Relaxed structures from a DFT study of P at the coincidence interface of Cu(111) with C-terminated 3C-SiC(-1-1-1)

They can include metastable forms and reference structures, such as a clean host or a free molecule. Learned potentials proposed many of the starting structures, and made any amorphous part.

A periodic cell (C36Cu90PSi36), relaxed in r2SCAN with the first 31 atoms held:
163
Lattice="8.8487 2.1895 0 -6.3205 6.5684 0 0 0 24.6943" pbc="T T T"
C 0.001 0.001 20.831
C 5.888 1.471 20.833
C -2.095 2.19 20.832
C 0.859 2.926 20.833
C 3.794 3.65 20.831
C -1.263 5.11 20.837
C 1.683 5.849 20.832
C 4.634 6.554 20.833
C -3.376 7.291 20.832
Si -0.4 1.711 21.481
Si 2.542 2.426 21.503
Si 5.48 3.178 21.503
Si -2.523 3.886 21.495
Si 0.427 4.63 21.495
Si 3.36 5.346 21.503
Si -4.638 6.063 21.481
Si -1.692 6.813 21.495
Si 1.25 7.556 21.481
Cu 0.001 0.001 23.526
Cu -1.202 2.199 23.702
Cu 1.297 2.203 23.661
Cu 3.759 2.185 23.695
Cu 6.296 2.212 23.661
Cu 2.542 4.413 23.695
Cu 5.08 4.353 23.695
Cu -3.814 6.512 23.702
Cu 3.789 6.536 23.661
Cu 1.228 6.618 23.702
Cu -2.509 4.327 23.794
Cu 0.038 4.422 23.794
Cu -1.317 6.581 23.794
Cu 0.019 1.454 1.052
Cu 2.54 1.451 1.09
Cu 5.061 1.484 1.111
Cu -1.248 3.648 1.121
Cu 1.284 3.639 1.11
Cu 3.795 3.652 1.112
Cu 6.328 3.665 1.09
Cu -5.069 5.829 1.051
Cu -2.534 5.83 1.121
Cu 2.517 5.837 1.089
Cu 5.04 5.832 1.11
Cu -0.002 5.853 1.121
Cu 1.265 8.048 1.052
Cu 1.273 0.723 3.133
Cu 7.595 2.926 3.133
Cu 2.527 7.302 3.133
Cu -2.525 2.923 3.163
Cu 0.016 2.909 3.155
Cu 2.541 2.913 3.167
Cu 5.067 2.932 3.167
Cu -3.799 5.108 3.156
Cu -1.257 5.11 3.166
Cu 1.27 5.107 3.163
Cu 3.788 5.11 3.167
Cu -2.517 7.302 3.163
Cu 0.011 7.314 3.155
Cu -1.254 2.188 5.217
Cu 1.277 2.178 5.217
Cu 3.806 2.189 5.224
Cu 6.338 2.199 5.217
Cu -2.526 4.385 5.212
Cu 0.007 4.37 5.212
Cu 2.535 4.376 5.224
Cu 5.063 4.383 5.223
Cu -6.311 6.569 5.197
Cu -3.785 6.568 5.217
Cu -1.246 6.57 5.211
Cu 1.273 6.571 5.216
Cu 3.789 6.573 5.218
Cu 0.011 1.452 7.28
Cu 2.553 1.459 7.288
Cu 5.084 1.466 7.27
Cu 1.275 3.635 7.27
Cu 3.805 3.65 7.288
Cu -1.266 3.656 7.273
Cu 6.329 3.66 7.29
Cu -5.049 5.847 7.28
Cu 0.018 5.824 7.272
Cu 2.535 5.831 7.289
Cu 5.058 5.849 7.269
Cu -2.502 5.851 7.273
Cu 1.288 8.032 7.28
Cu 1.285 0.751 9.338
Cu -2.554 2.946 9.349
Cu -0.027 2.93 9.31
Cu 7.582 2.916 9.34
Cu -3.748 5.143 9.311
Cu 1.28 5.062 9.348
Cu -2.471 7.324 9.35
Cu 0.03 7.259 9.31
Cu 2.559 7.286 9.339
Cu 2.543 2.916 9.356
Cu 5.076 2.924 9.356
Cu -1.248 5.112 9.356
Cu 3.804 5.112 9.355
Cu -1.377 2.14 11.366
Cu 6.356 2.068 11.369
Cu 1.157 2.232 11.37
Cu -2.508 4.438 11.428
Cu -0.035 4.356 11.429
Cu -1.204 6.541 11.43
Cu 1.385 6.486 11.365
Cu -3.762 6.706 11.366
Cu 3.903 6.653 11.369
Cu 3.809 2.216 11.464
Cu 2.561 4.366 11.462
Cu 5.05 4.374 11.464
P -6.31 6.569 11.489
C 3.795 3.65 13.229
C -1.261 5.11 13.223
C 0.004 0.002 13.344
C 2.956 0.744 13.283
C 0.83 2.921 13.277
C -4.203 4.394 13.279
C 6.732 4.377 13.281
C 1.698 5.831 13.282
C -0.41 8.015 13.276
Si -0.435 1.728 13.908
Si 2.522 2.442 13.87
Si 5.479 3.152 13.87
Si -2.522 3.892 13.883
Si 0.425 4.627 13.883
Si 3.385 5.358 13.87
Si -4.603 6.087 13.909
Si -1.686 6.812 13.883
Si 1.256 7.517 13.908
C -0.424 1.705 15.8
C 2.53 2.44 15.78
C 5.475 3.16 15.779
C -2.523 3.898 15.787
C 0.419 4.624 15.787
C 3.379 5.351 15.78
C -4.63 6.088 15.801
C -1.681 6.809 15.787
C 1.268 7.539 15.8
Si 1.267 1.224 16.415
Si 4.212 1.947 16.409
Si 7.16 2.676 16.415
Si -0.841 3.411 16.422
Si 2.11 4.141 16.409
Si 5.061 4.865 16.409
Si -2.944 5.596 16.422
Si 0 6.325 16.422
Si 2.956 7.053 16.415
C 1.266 1.219 18.309
C 4.211 1.946 18.306
C 7.163 2.677 18.309
C -0.837 3.409 18.313
C 2.11 4.142 18.307
C 5.062 4.863 18.306
C -2.948 5.593 18.313
C -0.002 6.329 18.314
C 2.953 7.055 18.309
Si 0.002 0.001 18.929
Si 5.896 1.465 18.938
Si -2.1 2.191 18.938
Si 0.85 2.923 18.938
Si 3.794 3.65 18.936
Si -1.262 5.11 18.946
Si 1.684 5.844 18.938
Si 4.636 6.563 18.938
Si -3.371 7.295 18.938

A periodic cell (C36Cu90PSi36), relaxed in r2SCAN with the first 31 atoms held:
163
Lattice="8.8487 2.1895 0 -6.3205 6.5684 0 0 0 24.6943" pbc="T T T"
C 0.001 0.001 20.831
C 5.888 1.471 20.833
C -2.095 2.19 20.832
C 0.859 2.926 20.833
C 3.794 3.65 20.831
C -1.263 5.11 20.837
C 1.683 5.849 20.832
C 4.634 6.554 20.833
C -3.376 7.291 20.832
Si -0.4 1.711 21.481
Si 2.542 2.426 21.503
Si 5.48 3.178 21.503
Si -2.523 3.886 21.495
Si 0.427 4.63 21.495
Si 3.36 5.346 21.503
Si -4.638 6.063 21.481
Si -1.692 6.813 21.495
Si 1.25 7.556 21.481
Cu 0.001 0.001 23.526
Cu -1.202 2.199 23.702
Cu 1.297 2.203 23.661
Cu 3.759 2.185 23.695
Cu 6.296 2.212 23.661
Cu 2.542 4.413 23.695
Cu 5.08 4.353 23.695
Cu -3.814 6.512 23.702
Cu 3.789 6.536 23.661
Cu 1.228 6.618 23.702
Cu -2.509 4.327 23.794
Cu 0.038 4.422 23.794
Cu -1.317 6.581 23.794
Cu 0.056 1.398 1.042
Cu 2.579 1.394 1.094
Cu 5.098 1.428 1.113
Cu -1.213 3.593 1.116
Cu 1.321 3.585 1.104
Cu 3.833 3.595 1.108
Cu 6.366 3.609 1.091
Cu -5.029 5.775 1.056
Cu -2.496 5.777 1.124
Cu 0.036 5.801 1.122
Cu 2.553 5.784 1.087
Cu 5.077 5.775 1.109
Cu 1.303 7.994 1.054
Cu 1.341 0.622 3.134
Cu 0.086 2.805 3.147
Cu 7.669 2.82 3.132
Cu 2.6 7.197 3.134
Cu -2.454 2.819 3.159
Cu 2.612 2.81 3.163
Cu 5.138 2.829 3.167
Cu -3.727 5.001 3.158
Cu -1.187 5.007 3.168
Cu 1.338 5.001 3.162
Cu 3.855 5.005 3.164
Cu -2.446 7.199 3.169
Cu 0.081 7.212 3.156
Cu -1.154 2.033 5.206
Cu 1.381 2.034 5.212
Cu 3.91 2.038 5.223
Cu 6.44 2.046 5.219
Cu -2.416 4.23 5.212
Cu 0.112 4.219 5.217
Cu 2.633 4.223 5.229
Cu 5.162 4.236 5.218
Cu -3.681 6.414 5.208
Cu -1.14 6.421 5.218
Cu 1.376 6.418 5.207
Cu 3.894 6.415 5.22
Cu 2.642 8.601 5.203
Cu 0.146 1.249 7.259
Cu 2.68 1.247 7.276
Cu -1.12 3.439 7.274
Cu 1.407 3.439 7.294
Cu 3.937 3.447 7.278
Cu 6.456 3.46 7.282
Cu -4.902 5.639 7.275
Cu -2.364 5.649 7.266
Cu 0.165 5.63 7.283
Cu 2.667 5.637 7.291
Cu 5.208 5.653 7.271
Cu -1.111 7.838 7.282
Cu 1.418 7.826 7.275
Cu 1.434 0.479 9.349
Cu 0.158 2.629 9.33
Cu 2.706 2.635 9.331
Cu 7.726 2.682 9.323
Cu -1.07 4.839 9.316
Cu -3.579 4.903 9.327
Cu 4.004 4.875 9.308
Cu 0.182 7.049 9.312
Cu 2.722 7.068 9.332
Cu -2.369 2.696 9.361
Cu 5.215 2.685 9.38
Cu 1.462 4.833 9.378
Cu -2.312 7.054 9.358
Cu 4.076 6.378 11.345
Cu 6.461 1.794 11.391
Cu -1.154 1.895 11.396
Cu 1.406 1.893 11.435
Cu 0.265 3.995 11.395
Cu 2.873 4.047 11.355
Cu -2.28 4.154 11.417
Cu -0.927 6.174 11.404
Cu -3.572 6.361 11.402
Cu 2.63 8.466 11.368
Cu 3.997 1.859 11.486
Cu 5.29 4.114 11.474
P 1.648 6.095 11.493
C 0.817 2.97 13.248
C -1.284 5.148 13.243
C -0.03 0.051 13.328
C 2.931 0.786 13.251
C 5.869 1.502 13.305
C -2.143 2.237 13.252
C 3.768 3.71 13.25
C -4.231 4.436 13.291
C 1.656 5.917 13.342
Si -0.45 1.753 13.879
Si 2.506 2.486 13.862
Si 5.452 3.205 13.884
Si -2.553 3.937 13.887
Si 0.385 4.657 13.898
Si 3.374 5.406 13.897
Si -4.66 6.136 13.878
Si -1.713 6.85 13.878
Si 1.229 7.628 13.939
C -0.443 1.746 15.788
C 2.511 2.47 15.773
C 5.457 3.201 15.789
C -2.54 3.928 15.789
C 0.406 4.657 15.791
C 3.355 5.39 15.794
C -4.647 6.121 15.789
C -1.704 6.841 15.785
C 1.243 7.581 15.82
Si 1.247 1.252 16.407
Si 4.195 1.977 16.407
Si 7.144 2.718 16.423
Si -0.858 3.44 16.422
Si 2.094 4.168 16.413
Si 5.043 4.9 16.418
Si -2.966 5.627 16.418
Si -0.021 6.358 16.423
Si 2.938 7.094 16.419
C 1.255 1.238 18.305
C 4.2 1.965 18.305
C 7.153 2.7 18.314
C -0.847 3.429 18.314
C 2.1 4.159 18.308
C 5.051 4.884 18.311
C -2.959 5.611 18.312
C -0.013 6.346 18.315
C 2.942 7.076 18.312
Si -0.007 0.02 18.93
Si 2.939 0.742 18.936
Si 5.887 1.483 18.938
Si -2.109 2.211 18.941
Si 0.841 2.938 18.938
Si 3.785 3.666 18.937
Si -4.223 4.392 18.939
Si -1.273 5.127 18.946
Si 1.675 5.861 18.937

A periodic cell (C36Cu90PSi36), relaxed in r2SCAN with the first 31 atoms held:
163
Lattice="8.8487 2.1895 0 -6.3205 6.5684 0 0 0 24.6943" pbc="T T T"
C 0.001 0.001 20.831
C 5.888 1.471 20.833
C -2.095 2.19 20.832
C 0.859 2.926 20.833
C 3.794 3.65 20.831
C -1.263 5.11 20.837
C 1.683 5.849 20.832
C 4.634 6.554 20.833
C -3.376 7.291 20.832
Si -0.4 1.711 21.481
Si 2.542 2.426 21.503
Si 5.48 3.178 21.503
Si -2.523 3.886 21.495
Si 0.427 4.63 21.495
Si 3.36 5.346 21.503
Si -4.638 6.063 21.481
Si -1.692 6.813 21.495
Si 1.25 7.556 21.481
Cu 0.001 0.001 23.526
Cu -1.202 2.199 23.702
Cu 1.297 2.203 23.661
Cu 3.759 2.185 23.695
Cu 6.296 2.212 23.661
Cu 2.542 4.413 23.695
Cu 5.08 4.353 23.695
Cu -3.814 6.512 23.702
Cu 3.789 6.536 23.661
Cu 1.228 6.618 23.702
Cu -2.509 4.327 23.794
Cu 0.038 4.422 23.794
Cu -1.317 6.581 23.794
Cu -5.099 5.888 1.046
Cu 1.236 8.106 1.046
Cu -0.009 1.516 1.056
Cu 2.51 1.51 1.087
Cu 5.032 1.542 1.107
Cu -1.276 3.706 1.125
Cu 1.255 3.696 1.114
Cu 3.765 3.712 1.108
Cu 6.3 3.726 1.091
Cu -2.564 5.888 1.116
Cu -0.028 5.909 1.119
Cu 2.487 5.896 1.093
Cu 5.011 5.892 1.114
Cu 1.215 0.836 3.129
Cu 7.541 3.038 3.132
Cu -0.043 7.423 3.147
Cu 2.472 7.418 3.13
Cu -2.582 3.034 3.167
Cu -0.041 3.024 3.164
Cu 2.489 3.023 3.165
Cu 5.012 3.045 3.163
Cu -3.853 5.221 3.153
Cu -1.312 5.221 3.168
Cu 1.217 5.215 3.165
Cu 3.73 5.219 3.168
Cu -2.573 7.413 3.157
Cu -0.073 0.171 5.204
Cu 1.198 2.346 5.211
Cu -1.336 2.356 5.218
Cu 3.729 2.352 5.224
Cu 6.257 2.36 5.206
Cu -2.603 4.544 5.215
Cu -0.072 4.538 5.227
Cu 2.453 4.532 5.232
Cu 4.976 4.549 5.228
Cu -3.871 6.736 5.205
Cu -1.331 6.737 5.207
Cu 1.194 6.729 5.204
Cu 3.71 6.735 5.204
Cu -0.094 1.687 7.278
Cu 2.439 1.685 7.279
Cu 4.985 1.685 7.275
Cu -1.367 3.872 7.293
Cu 1.162 3.851 7.296
Cu 3.702 3.862 7.3
Cu 6.225 3.876 7.274
Cu 2.435 6.045 7.272
Cu -5.157 6.052 7.263
Cu -2.63 6.07 7.255
Cu -0.097 6.059 7.269
Cu 4.953 6.071 7.279
Cu 1.179 8.239 7.263
Cu 1.155 0.983 9.297
Cu 3.713 1.039 9.324
Cu -2.677 3.215 9.348
Cu 7.465 3.159 9.31
Cu -1.421 5.415 9.317
Cu 1.13 5.38 9.312
Cu 3.677 5.373 9.35
Cu 2.429 7.545 9.344
Cu -0.088 7.555 9.348
Cu -0.155 3.186 9.368
Cu 2.408 3.191 9.361
Cu 4.972 3.203 9.363
Cu -3.907 5.419 9.352
Cu -0.273 4.73 11.35
Cu -0.047 0.295 11.354
Cu -1.487 2.426 11.359
Cu 6.222 2.419 11.414
Cu 3.645 2.632 11.424
Cu 2.312 4.716 11.404
Cu 1.182 6.836 11.413
Cu -1.382 6.947 11.418
Cu 3.738 6.887 11.406
Cu -3.882 7.079 11.374
P 0.949 2.639 11.492
Cu 4.915 4.692 11.482
Cu -2.687 4.774 11.459
C -1.237 5.057 13.239
C 1.714 5.775 13.241
C 0.889 2.837 13.34
C 3.827 3.607 13.268
C 6.779 4.325 13.292
C 4.676 6.524 13.252
C -3.327 7.258 13.306
C -0.388 7.969 13.251
C 2.562 8.701 13.323
Si -0.408 1.623 13.922
Si 2.595 2.378 13.927
Si 5.511 3.108 13.876
Si -2.494 3.838 13.879
Si 0.445 4.584 13.882
Si 3.404 5.313 13.865
Si -4.598 6.039 13.88
Si -1.651 6.76 13.891
Si 1.297 7.488 13.878
C -0.398 1.667 15.811
C 2.558 2.402 15.81
C 5.502 3.123 15.785
C -2.505 3.861 15.784
C 0.442 4.584 15.782
C 3.395 5.32 15.775
C -4.606 6.047 15.792
C -1.657 6.775 15.792
C 1.285 7.498 15.787
Si 1.29 1.18 16.422
Si 4.242 1.911 16.424
Si 7.184 2.636 16.418
Si -0.824 3.374 16.419
Si 2.131 4.11 16.414
Si 5.079 4.832 16.406
Si -2.927 5.562 16.417
Si 0.022 6.29 16.419
Si 2.973 7.023 16.409
C 1.28 1.197 18.314
C 4.226 1.925 18.315
C 7.176 2.654 18.311
C -0.826 3.389 18.312
C 2.121 4.123 18.309
C 5.072 4.843 18.305
C -2.936 5.572 18.312
C 0.012 6.307 18.312
C 2.963 7.036 18.307
Si -2.09 2.173 18.936
Si 0.861 2.904 18.937
Si 3.805 3.633 18.937
Si -1.252 5.092 18.945
Si 1.695 5.827 18.939
Si 4.645 6.546 18.936
Si -3.359 7.275 18.94
Si -0.411 8.014 18.941
Si 2.541 8.74 18.931

A periodic cell (C36Cu90PSi36), relaxed in r2SCAN with the first 31 atoms held:
163
Lattice="8.8487 2.1895 0 -6.3205 6.5684 0 0 0 24.6943" pbc="T T T"
C 0.001 0.001 20.831
C 5.888 1.471 20.833
C -2.095 2.19 20.832
C 0.859 2.926 20.833
C 3.794 3.65 20.831
C -1.263 5.11 20.837
C 1.683 5.849 20.832
C 4.634 6.554 20.833
C -3.376 7.291 20.832
Si -0.4 1.711 21.481
Si 2.542 2.426 21.503
Si 5.48 3.178 21.503
Si -2.523 3.886 21.495
Si 0.427 4.63 21.495
Si 3.36 5.346 21.503
Si -4.638 6.063 21.481
Si -1.692 6.813 21.495
Si 1.25 7.556 21.481
Cu 0.001 0.001 23.526
Cu -1.202 2.199 23.702
Cu 1.297 2.203 23.661
Cu 3.759 2.185 23.695
Cu 6.296 2.212 23.661
Cu 2.542 4.413 23.695
Cu 5.08 4.353 23.695
Cu -3.814 6.512 23.702
Cu 3.789 6.536 23.661
Cu 1.228 6.618 23.702
Cu -2.509 4.327 23.794
Cu 0.038 4.422 23.794
Cu -1.317 6.581 23.794
Cu 0.031 1.445 1.048
Cu 2.552 1.444 1.093
Cu 5.071 1.473 1.115
Cu -1.236 3.64 1.12
Cu 1.296 3.631 1.111
Cu 3.808 3.643 1.11
Cu 6.34 3.657 1.091
Cu -5.057 5.82 1.055
Cu -2.523 5.823 1.123
Cu 0.01 5.847 1.121
Cu 2.527 5.83 1.091
Cu 5.05 5.823 1.11
Cu 1.277 8.039 1.053
Cu 1.293 0.709 3.134
Cu 7.62 2.909 3.133
Cu 2.549 7.287 3.138
Cu -2.507 2.91 3.16
Cu 0.037 2.893 3.15
Cu 2.567 2.903 3.169
Cu 5.09 2.916 3.167
Cu -3.779 5.092 3.162
Cu -1.235 5.096 3.167
Cu 1.291 5.092 3.165
Cu 3.806 5.095 3.169
Cu -2.501 7.288 3.17
Cu 0.032 7.297 3.159
Cu -1.225 2.172 5.206
Cu 1.316 2.164 5.207
Cu 3.845 2.171 5.233
Cu 6.373 2.175 5.217
Cu 0.041 4.347 5.214
Cu -2.486 4.362 5.218
Cu 2.568 4.362 5.24
Cu 5.095 4.362 5.221
Cu -6.276 6.548 5.207
Cu -3.757 6.545 5.223
Cu 1.306 6.548 5.221
Cu 3.824 6.548 5.227
Cu -1.22 6.551 5.215
Cu 2.594 1.427 7.283
Cu 5.134 1.435 7.286
Cu 0.057 1.452 7.251
Cu -1.216 3.622 7.285
Cu 1.321 3.614 7.279
Cu 3.844 3.625 7.296
Cu 6.375 3.623 7.279
Cu -5.011 5.811 7.288
Cu -2.474 5.821 7.28
Cu 0.04 5.793 7.268
Cu 2.576 5.819 7.311
Cu 5.122 5.805 7.272
Cu 1.327 8.002 7.275
Cu 1.34 0.71 9.337
Cu 0.031 2.86 9.342
Cu 7.632 2.895 9.329
Cu 1.314 5 9.35
Cu -3.695 5.112 9.336
Cu 0.112 7.24 9.345
Cu -2.499 2.904 9.36
Cu 2.596 2.867 9.359
Cu 5.124 2.894 9.361
Cu -1.19 5.073 9.357
Cu 3.847 5.074 9.367
Cu -2.411 7.284 9.357
P 2.621 7.255 9.421
Cu 2.57 8.697 11.346
Cu -1.308 2.113 11.387
Cu 6.348 2.057 11.399
Cu 1.23 2.188 11.395
Cu 0.04 4.298 11.444
Cu -2.435 4.409 11.433
Cu 1.453 6.414 11.367
Cu -1.117 6.487 11.444
Cu 3.975 6.6 11.383
Cu -3.676 6.657 11.387
Cu 3.848 2.166 11.483
Cu 2.64 4.301 11.482
Cu 5.125 4.338 11.485
C 3.789 3.656 13.243
C -1.268 5.115 13.231
C -0.006 0.013 13.324
C 2.951 0.752 13.288
C 0.823 2.936 13.273
C -4.209 4.396 13.29
C 6.717 4.386 13.274
C 1.686 5.836 13.292
C -0.425 8.019 13.289
Si -0.436 1.711 13.878
Si 2.513 2.448 13.875
Si 5.471 3.157 13.878
Si -2.531 3.898 13.891
Si 0.416 4.635 13.894
Si 3.375 5.365 13.877
Si -4.64 6.101 13.879
Si -1.695 6.816 13.891
Si 1.266 7.545 13.88
C -0.431 1.715 15.789
C 2.523 2.445 15.782
C 5.47 3.166 15.784
C -2.528 3.902 15.79
C 0.413 4.629 15.792
C 3.372 5.357 15.784
C -4.634 6.092 15.791
C -1.688 6.813 15.791
C 1.26 7.544 15.792
Si 1.258 1.226 16.408
Si 4.207 1.951 16.41
Si 7.16 2.681 16.408
Si -0.846 3.412 16.42
Si 2.104 4.145 16.412
Si 5.056 4.87 16.411
Si -2.954 5.602 16.419
Si -0.003 6.333 16.419
Si 2.949 7.063 16.408
C 1.262 1.222 18.306
C 4.207 1.949 18.307
C 7.161 2.681 18.307
C -0.841 3.412 18.314
C 2.106 4.144 18.308
C 5.059 4.867 18.308
C -2.952 5.595 18.313
C -0.005 6.332 18.314
C 2.949 7.059 18.307
Si -0.001 0.004 18.927
Si 2.945 0.728 18.936
Si 5.894 1.468 18.936
Si -2.102 2.194 18.936
Si 0.847 2.925 18.936
Si 3.791 3.653 18.935
Si -1.265 5.113 18.944
Si 1.681 5.848 18.936
Si 4.632 6.567 18.936

A periodic cell (C36Cu90PSi36), relaxed in r2SCAN with the first 31 atoms held:
163
Lattice="8.8487 2.1895 0 -6.3205 6.5684 0 0 0 24.6943" pbc="T T T"
C 0.001 0.001 20.831
C 5.888 1.471 20.833
C -2.095 2.19 20.832
C 0.859 2.926 20.833
C 3.794 3.65 20.831
C -1.263 5.11 20.837
C 1.683 5.849 20.832
C 4.634 6.554 20.833
C -3.376 7.291 20.832
Si -0.4 1.711 21.481
Si 2.542 2.426 21.503
Si 5.48 3.178 21.503
Si -2.523 3.886 21.495
Si 0.427 4.63 21.495
Si 3.36 5.346 21.503
Si -4.638 6.063 21.481
Si -1.692 6.813 21.495
Si 1.25 7.556 21.481
Cu 0.001 0.001 23.526
Cu -1.202 2.199 23.702
Cu 1.297 2.203 23.661
Cu 3.759 2.185 23.695
Cu 6.296 2.212 23.661
Cu 2.542 4.413 23.695
Cu 5.08 4.353 23.695
Cu -3.814 6.512 23.702
Cu 3.789 6.536 23.661
Cu 1.228 6.618 23.702
Cu -2.509 4.327 23.794
Cu 0.038 4.422 23.794
Cu -1.317 6.581 23.794
Cu 0.002 1.457 1.054
Cu 2.522 1.453 1.088
Cu 5.043 1.486 1.111
Cu 1.266 3.641 1.111
Cu -1.264 3.651 1.123
Cu 3.776 3.655 1.11
Cu 6.311 3.671 1.088
Cu -5.086 5.832 1.051
Cu -2.552 5.833 1.121
Cu 2.496 5.84 1.093
Cu 5.02 5.835 1.111
Cu -0.018 5.855 1.122
Cu 1.246 8.051 1.052
Cu 1.237 0.731 3.134
Cu 7.561 2.935 3.133
Cu 2.494 7.314 3.133
Cu -2.559 2.933 3.165
Cu -0.019 2.918 3.159
Cu 2.507 2.918 3.165
Cu 5.035 2.943 3.161
Cu -3.831 5.112 3.159
Cu -1.291 5.116 3.175
Cu 1.234 5.111 3.168
Cu 3.748 5.117 3.168
Cu -2.554 7.309 3.16
Cu -0.025 7.318 3.154
Cu -1.306 2.204 5.216
Cu 1.231 2.193 5.221
Cu 3.767 2.205 5.218
Cu 6.286 2.209 5.21
Cu 8.808 2.21 5.205
Cu -2.568 4.392 5.231
Cu -0.041 4.384 5.231
Cu 2.48 4.381 5.231
Cu 5.005 4.404 5.221
Cu -3.829 6.577 5.21
Cu -1.301 6.586 5.217
Cu 1.225 6.583 5.21
Cu 3.738 6.584 5.218
Cu -0.06 1.483 7.275
Cu 2.505 1.466 7.266
Cu 5.018 1.481 7.282
Cu -1.322 3.66 7.303
Cu 1.208 3.652 7.297
Cu 3.73 3.667 7.291
Cu 6.237 3.668 7.264
Cu 2.46 5.844 7.285
Cu -5.117 5.869 7.267
Cu -2.571 5.857 7.286
Cu -0.047 5.868 7.275
Cu 4.986 5.874 7.283
Cu 1.217 8.054 7.264
Cu 1.194 0.779 9.333
Cu 7.496 2.931 9.334
Cu -3.871 5.183 9.342
Cu -0.036 7.295 9.341
Cu 2.464 7.317 9.332
P -0.154 2.901 9.375
Cu 2.488 2.938 9.362
Cu 4.997 2.946 9.359
Cu -2.661 2.974 9.356
Cu -1.344 5.137 9.363
Cu 1.189 5.078 9.369
Cu 3.707 5.136 9.36
Cu -2.563 7.342 9.356
Cu 6.254 2.112 11.385
Cu -1.465 2.202 11.37
Cu 8.795 2.202 11.36
Cu 1.072 2.343 11.353
Cu -0.182 4.416 11.449
Cu 1.266 6.524 11.387
Cu -1.301 6.592 11.439
Cu 3.804 6.64 11.393
Cu -3.844 6.743 11.382
Cu 3.693 2.251 11.475
Cu 2.469 4.439 11.514
Cu 4.958 4.371 11.465
Cu -2.649 4.495 11.466
C 3.813 3.649 13.239
C -1.245 5.107 13.24
C 2.981 0.742 13.282
C -2.097 2.185 13.29
C 0.856 2.922 13.287
C -4.179 4.388 13.272
C 1.715 5.823 13.277
C -6.299 6.567 13.335
C -0.4 8.008 13.281
Si -0.405 1.699 13.88
Si 2.54 2.438 13.878
Si 5.496 3.148 13.872
Si -2.505 3.885 13.893
Si 0.444 4.622 13.892
Si 3.405 5.357 13.875
Si -4.611 6.09 13.88
Si -1.668 6.809 13.898
Si 1.291 7.534 13.88
C -0.41 1.706 15.792
C 2.546 2.437 15.784
C 5.489 3.158 15.781
C -2.511 3.895 15.791
C 0.433 4.623 15.791
C 3.391 5.351 15.781
C -4.613 6.084 15.792
C -1.669 6.806 15.795
C 1.278 7.533 15.791
Si 1.278 1.218 16.409
Si 4.226 1.945 16.413
Si 7.178 2.673 16.407
Si -0.827 3.405 16.419
Si 2.122 4.138 16.41
Si 5.073 4.862 16.41
Si -2.936 5.595 16.421
Si 0.015 6.325 16.421
Si 2.967 7.056 16.408
C 1.274 1.217 18.307
C 4.219 1.944 18.309
C 7.171 2.675 18.306
C -0.83 3.408 18.313
C 2.117 4.14 18.308
C 5.069 4.862 18.307
C -2.941 5.591 18.314
C 0.006 6.327 18.315
C 2.96 7.054 18.307
Si 5.904 1.464 18.937
Si -2.092 2.19 18.936
Si 0.857 2.921 18.936
Si 3.801 3.649 18.936
Si -4.207 4.373 18.936
Si -1.256 5.109 18.944
Si 1.691 5.844 18.936
Si -6.312 6.568 18.927
Si -3.365 7.293 18.937
